compound  symmetry  case  method  remark  result
zinc-blende gallium(III) arsenide  F-43m, cubic  substitutional chlorine on the arsenic site, charge state +2, free-carrier scattering neglected, defect concentration 1 × 10²⁰ cm⁻³, T = 300 K, RTA  r²SCAN + T-matrix and Boltzmann transport  this method missed its lab check on dopants that give free carriers; the defect's scattering is probably a little low; rough, as a distortion around the defect is nearly unstable  phonon frequency (below which 50% of the heat is carried) 1.6 THz; phonon mean free path (below which 50% of the heat is carried) 61 nm
RP-structured Ca3Zr2O7  -  stress-free, space group Cmc21, the ideal Ruddlesden-Popper cell's axes a ≤ b, single domain at 0 K and fixed strain  r²SCAN+rVV10 with PBEsol's Born charges and ε∞  not checked against measurements  permittivity between fields of ±1 MV/cm (along b) 25.2; polarization induced by 1 MV/cm (along b, in the stiffer sense) 2.12 μC/cm²; energy density stored at 1 MV/cm (along b, in the stiffer sense) 1.05 J/cm³; polarization induced by 1 MV/cm (along b, in the softer sense) 2.17 μC/cm²; energy density stored at 1 MV/cm (along b, in the softer sense) 1.09 J/cm³
YAuSi  P63/mmc  r2SCAN structure  LAK  -  mean Fermi velocity 5.51 ×10⁵ m/s
the reaction MoOCl* → MoCl* + O* on Si-terminated hexagonal MoSi2(10-11)  -  -  rev-vdW-DF2  this method missed its lab check  activation barrier from the adsorbed reactant 0.37 eV
amorphous InGaZnO4  -  Ga atom (neighbours O at 1.84, 1.85, 1.88 and 1.88 Å; H at 2.18 Å; nearest metal Zn at 2.85 Å; 2.18 Å from the defect) at interstitial H (charge 0; as H on metal; nearest metals Zn at 1.7 Å, Ga at 2.2 Å, Zn at 2.8 Å, Ga at 2.8 Å and Ga at 3.0 Å)  LAK on r²SCAN geometries  a learned potential made the glass; the isotropic part lacks core polarization; this form is never the stable one in HSE06  isotropic ⁶⁹Ga hyperfine coupling -73.2 MHz; principal ⁶⁹Ga hyperfine value (smallest in size) -67.3 MHz; principal ⁶⁹Ga hyperfine value (middle in size) -75.3 MHz; principal ⁶⁹Ga hyperfine value (largest in size) -76.9 MHz
polar o-phase (Pca21) HfO2 (001) film with 6 layers of metal ions and vacuum on both sides  -  ε_biaxial = +3%, 1 OH⁻(ads) on P+ and 1 H⁺(ads) on P− per cell of area 28 Å², polar axis ∥ [001]  r²SCAN+rVV10  not checked against measurements  spacing between cation layers 1 and 2 (counted from the polarization's positive face) 2.336 Å; spacing between cation layers 2 and 3 (counted from the polarization's positive face) 2.441 Å; spacing between cation layers 3 and 4 (counted from the polarization's positive face) 2.446 Å; spacing between cation layers 4 and 5 (counted from the polarization's positive face) 2.507 Å; spacing between cation layers 5 and 6 (counted from the polarization's positive face) 2.419 Å
methyl-functionalized amorphous SiO2 (model of SiOCH) with 2.8 Si-CH3/nm² and 1.4 OH/nm²  -  reaction O-H* + WF6 → O-WF5* + HF, 1.45 nm² periodic slab model  optB88-vdW//r²SCAN+rVV10  not checked against measurements; one patch of a glass that a learned potential made; the slab may have a lower form  reaction energy (from the separated reactants to the adsorbed products) -0.39 eV; reaction energy (from the separated reactants to the separated products) -0.27 eV; desorption energy of the gaseous product 0.13 eV
5-layer WS2 with AbA BcB AbA BaB AbA stacking  -  stacking sequence read from the bottom up, capital letters denote anions  DFT-LDA  not checked against measurements  lattice constant (fixed at the lone layer's) 3.131 Å; electrostatic potential step (vacuum above minus below) -0.9 mV; out-of-plane 2D polarization (positive upward) -0.008 pC/m
wurtzite ZnO alloyed with Cd at 33.3% of the cation sites  -  zero pressure, single Zn32Cd16O48 SQS realization, lowest switching path found with all atoms free to move independently, 48 f.u.  HSE06 on r²SCAN+rVV10 geometries  not checked against measurements  switching barrier 49.6 meV per formula unit
reaction Ru(dmbd)(CO)3* → Ru(dmbd)(CO)2* + CO* on Ru(0001)  -  dmbd: 2,3-dimethylbutadiene  RPBE//rev-vdW-DF2  this method puts whole depositions too far uphill; a ligand is bound by another atom than usual  reaction energy (each species adsorbed separately) -0.95 eV
Al(EtCp)(CH3)2 adsorbed on Al-terminated RuAl(100)  -  -  detailed balance with unit sticking on optB88-vdW//rev-vdW-DF2  the same calculation in rev-vdW-DF2 missed its lab check on binding energies  log10 of the desorption rate constant in s⁻¹ (200 °C) 0.3; log10 of the desorption rate constant in s⁻¹ (300 °C) 3.7; log10 of the desorption rate constant in s⁻¹ (400 °C) 6.1
the reaction CNH2* → NH2* + C* on Ni/Si-terminated NiSi(111)  -  -  rev-vdW-DF2  this method missed its lab check  activation barrier from the adsorbed reactant 0.86 eV
Ir self-diffusion along the coincidence interface of Ir(111) with two sheets of graphene  -  commensurate 13:16 surface cells, θ = 13.9°, ε(graphene) = -0.5%, -0.5%  rev-vdW-DF2  the same calculation in r2SCAN missed its lab check; an idealized interface  activation energy including any defect formation (along [-101]) 1.84 eV; activation energy including any defect formation (along [1-21]) 1.84 eV; activation energy in the easiest direction minus the bulk's -2.55 eV
clean InP(110) surface  -  reaction Mg(C5H5)2(g) → MgC5H5* + C5H5* (dissociative adsorption; MgC5H5 goes to the In atom and C5H5 to the P atom) at two top atoms that surface each other across a trough (bare In and bare P), 1.47 nm² simulation cell  transition-state theory on ωB97M-V//r²SCAN+rVV10  r2SCAN+rVV10 missed its lab check on barriers; a lower path may exist  log10 of the rate constant of crossing the barrier in s⁻¹ (from an intermediate, 400 °C) -1.1; log10 of the rate constant of crossing the barrier in s⁻¹ (from an intermediate, 550 °C) 1.3; log10 of the rate constant of crossing the barrier in s⁻¹ (from an intermediate, 700 °C) 2.9
gaseous HfO(OH)2⁻  -  doublet, anion of: dihydroxooxohafnium  ωB97X-D3(BJ)  -  Hirshfeld charge on the Hf atom 0.26 e; Hirshfeld charge on the lone O on the central Hf -0.63 e; Hirshfeld charge on each hydroxo ligand -0.32 e; Hirshfeld spin population on the Hf atom 0.96; Hirshfeld spin population on the lone O on the central Hf 0.00; Hirshfeld spin population on each hydroxo ligand 0.02
atomic O adsorbed on Rh(211) precovered with 1.7 hfac per nm²  -  1.78 nm² cell, hfac: hexafluoroacetylacetonate  optB88-vdW//rev-vdW-DF2  the same calculation in rev-vdW-DF2 missed its lab check on clean surfaces; the search may have missed a lower arrangement of the layer; the clean surface's cell may differ in width  change in adsorption energy from the clean surface (positive if weaker) 0.02 eV
gaseous SiMe3(NCO)⁺  -  doublet, cation of: (isocyanato)trimethylsilane  ωB97X-D3(BJ)  -  highest Hirshfeld spin population on one methyl ligand 0.64; Hirshfeld spin population on the isocyanato ligand 0.10
gas-phase dissociative ionization e⁻ + InCpMe2 → InMe2 + Cp⁺ + 2 e⁻  -  -  PBE0-D3(BJ)//ωB97X-D3(BJ)  not checked against measurements  thermochemical threshold energy at 0 K 10.76 eV
Cl atom loss from gaseous ZrF2Cl2 to form ZrF2Cl  -  -  B2GP-PLYP-D3(BJ)//ωB97X-D3(BJ)  not checked against measurements  bond dissociation energy at 0 K 5.03 eV
SrNi2Ge  P6_3/mmc, hexagonal  -  r²SCAN  -  lattice constant a 4.096 Å; lattice constant c 10.471 Å
otherwise clean Si(001)-2×1, with one Ge atom just under the site  -  reaction SiH3* → SiH2* + H* (decomposition of an adsorbed fragment; the group's H moves to a surface Si atom that is three or more bonds from its site, and its Si atom bonds to a surface Si atom that is bonded to its site) at the two atoms of one dimer (Si-SiH3 and Si-H), 2.36 nm² cell  transition-state theory on r²SCAN+rVV10  this method missed its lab check on barriers; a bare dimer is flat rather than buckled in some state; a spin crossing wasn't calculated; a structure isn't fully relaxed  log10 of the rate constant of crossing the barrier in s⁻¹ (400 °C) 5.7; log10 of the rate constant of crossing the barrier in s⁻¹ (600 °C) 7.3; log10 of the rate constant of crossing the barrier in s⁻¹ (800 °C) 8.2; log10 of the rate constant of crossing the barrier in s⁻¹ (1000 °C) 8.9
isolated system of one neutral manganese atom and one neutral tin atom  -  zero of energy at infinitely separated atoms, lowest electronic state obtained  scalar-relativistic MP2  not checked against measurements; less sure, as one determinant describes the pair poorly  interaction energy (0.9 Å apart) 244.7 eV; interaction energy (1.2 Å apart) 70.73 eV
cubic perovskite BaNbO3  -  DFT-r2SCAN optimised crystal structure  r²SCAN + Boltzmann transport with a constant mean free path  not checked against measurements  transverse orbital magnetoresistance Δρ/ρ (averaged over three axes, with field times mean free path at 100 T nm) 0.41 %; transverse orbital magnetoresistance Δρ/ρ (averaged over three axes, with field times mean free path at 1000 T nm) 13 %; longitudinal orbital magnetoresistance Δρ/ρ (averaged over three axes, with field times mean free path at 100 T nm) 0.17 %; longitudinal orbital magnetoresistance Δρ/ρ (averaged over three axes, with field times mean free path at 1000 T nm) 2.2 %
aqueous cleavage of the Si-C bond of Si(OH)3-CH2OH (a cluster model of a low-k film, as made or after a plasma) by HF2⁻  -  with 3 extra explicit water molecules and 1 M etchant, via an associative route  ωB97M-V/SMD//B3LYP-D4  this method missed its lab check  Gibbs energy of the reactant complex relative to the separated reactants (25 °C) 20.6 kJ/mol; Gibbs energy of the first transition state relative to the separated reactants (Si-F forms, 25 °C) 46.1 kJ/mol; Gibbs energy of the intermediate relative to the separated reactants (adduct, 25 °C) 21.6 kJ/mol; Gibbs energy of the second transition state relative to the separated reactants (Si-C breaks and H transfer, 25 °C) 134.0 kJ/mol; Gibbs energy of the product complex relative to the separated reactants (25 °C) -111.8 kJ/mol
the gas-phase dissociative ionization e⁻ + GaH3(NH3) → GaH2(NH3)⁺ + H + 2 e⁻  -  -  CCSD(T)//ωB97X-D3(BJ)  not checked against measurements  thermochemical threshold energy at 0 K 9.15 eV
aqueous-phase reaction of HF with Si(OH)3-SiH3 (Si cluster model) that breaks the Si-Si bond  -  with 3 extra explicit water molecules and 1 M etchant, via an associative route other than the lowest route identified  ωB97M-V/C-PCM//B3LYP-D4  this method missed its lab check  Gibbs energy barrier at 25 °C (largest rise from the reactants or any minimum reached first) 85.9 kJ/mol
amorphous Si3N4 with 4.3 NH2 and 4.3 NH per nm²  -  reaction NH2* + EtOH → OEt* + NH3 (EtOH = ethanol), 1.16 nm² cell, gas at 10 Pa  transition-state theory on ωB97M-V//r²SCAN+rVV10  r2SCAN+rVV10 missed its lab check on sticking probabilities; its edge-sharing tetrahedra may be unusually reactive; one patch of a glass that a learned potential made; the slab has a lower form; with estimated vibrations  log10 of the net rate per site in s⁻¹, ignoring competing reactions (150 °C) -11.2; log10 of the net rate per site in s⁻¹, ignoring competing reactions (250 °C) -9.4; log10 of the net rate per site in s⁻¹, ignoring competing reactions (350 °C) -8.1; log10 of the net rate per site in s⁻¹, ignoring competing reactions (450 °C) -7.2
4H-SiC(11-20) surface with all other sites capped by H  -  band of the Si-H stretch of SiH3 bonded to C (mixed with the Si-H stretch of SiH bonded to three C; the lower in wavenumber of 2 such; 2 modes per cell) at the reacting site after the step SiH4(g) → SiH3* + H* (at two bonded surface atoms (bare Si and bare C)), slab model with a cell area of 1.1 nm²  rev-vdW-DF2  not checked against measurements; the product may have lower forms  infrared intensity (per cell, field normal to the surface) 56 km/mol
bare Mo(110)  -  C atom (bonded to H, O and 2 C) of intact adsorbed iPrOH, coverage 0.89 per nm²  RPBE ΔSCF on r²SCAN+rVV10 geometries  -  core-level C 1s binding energy (from the Fermi level, calibrated to one measured line) 286.71 eV
aqueous half-reaction [Ce(C4H4O6)(H2O)6]²⁺ + e⁻ ⇌ [Ce(C4H4O6)(H2O)6]⁺  -  ligand, in any protonation state: L-tartrate  r²SCAN-D4/SMD//B3LYP-D4 with no outer waters and a literature proton hydration energy  the same calculation in ωB97M-V/SMD missed its lab check; the method's mean absolute error on like measurements is 0.26 V; Ce's f orbital was held fixed, which can move it by several kJ/mol  standard reduction potential vs SHE 0.97 V
layer of O adatoms on the Si-terminated (112) surface of tetragonal WSi2  -  periodic surface cell of 1.24 square nanometres  optB88-vdW//rev-vdW-DF2  not checked against measurements; the surface itself rearranges; lies above a mixture of thinner and denser layers in rev-vdW-DF2  mean formation energy per adsorbate (7.2 per nm², against O2(g)) -3.64 eV; mean formation energy per adsorbate (9.6 per nm², against O2(g)) -3.83 eV
pyridine adsorbed on bare anatase TiO2(101)  -  adsorbed without dissociation, 0.86/nm²  r²SCAN+rVV10  -  net Bader charge on the adsorbate 0.10 e; vacuum level shift on adsorption -1.19 eV